{"compound": "hydroxylated β-Ga₂O₃(010) (5.8 terminal OH/nm², 5.8 bridging OH/nm²)", "system": "surface Ga atom (bonded to 4 O, and to F of the adsorbate; 1.8 Å below the adsorbate-free surface's top heavy atom) beside intact adsorbed MoF6, coverage 0.73 per nm²", "method": "HSE06 ΔSCF on r2SCAN+rVV10 geometries", "remark": "its lab check passed, but had no case like this; at best metastable, as a reacted form is lower; a bond of the surface opens", "core-level Ga 2p3/2 binding-energy shift (relative to the substrate's own line) [eV]": 0.50}
{"compound": "(0001)-oriented α-Al₂O₃ with its surface hydroxylated to 15.3 bridging OH per nm²", "system": "Ga atom (in C4H10Ga; bonded to 2 C, and to 2 O of the surface) of the adsorbed product of the step O-H* + GaEt3 → O-GaEt2* + C2H6, coverage 0.73 per nm²", "method": "r2SCAN ΔSCF on r2SCAN+rVV10 geometries", "remark": "not checked against measurements; the product may have lower forms", "core-level Ga 2p3/2 binding-energy shift (relative to Ga bonded to 3 C in gaseous GaEt3) [eV]": -1.62, "initial-state part of the Ga 2p3/2 shift (relative to Ga bonded to 3 C in gaseous GaEt3) [eV]": -0.97}
{"compound": "pristine GaN (10-10) facet", "system": "surface Ga atom (bonded to 3 N, and to Cl of the adsorbate; level with the adsorbate-free surface's top heavy atom) beside reacted AlCl3 (split into AlCl2 (on Ga and N) and Cl (on Ga)), coverage 1.01 per nm²", "method": "HSE06 ΔSCF on r2SCAN+rVV10 geometries", "remark": "its lab check passed, but had no case like this; other products may be lower", "core-level Ga 2p3/2 binding-energy shift (relative to the substrate's own line) [eV]": 0.61}
{"compound": "InGaZnO₄ (amorphous, 6.9 surface OH per nm²)", "system": "surface Ga atom (bonded to 3 O, and to N of the adsorbate; 1.0 Å below the adsorbate-free surface's top heavy atom) beside the adsorbed product of the step O-H* + O-Zr(NMe2)3* → (O)2Zr(NMe2)2* + HNMe2 (earlier: Zr(NMe2)4 binds at O-H and loses NMe2 as HNMe2), coverage 0.86 per nm²", "method": "r2SCAN ΔSCF on r2SCAN+rVV10 geometries", "remark": "its lab check passed, but had no case like this; one small patch, and a learned potential made the glass; the surface is metastable, as it has a lower form; the product may have lower forms", "core-level Ga 2p3/2 binding-energy shift (relative to the substrate's own line) [eV]": 0.37, "initial-state part of the Ga 2p3/2 shift (relative to the substrate's own line) [eV]": 0.28, "final-state (screening) part of the Ga 2p3/2 shift (relative to the substrate's own line) [eV]": 0.09}